Ag2NiFeF7 (Imma): calculated and measured properties

Net moment: calculated: r²SCAN 0.273 μB/atom; PBE+U 0.273 μB/atom; r2SCAN+U 0.273 μB/atom | measured: 0.191 μB (saturation moment per atom, weberite type)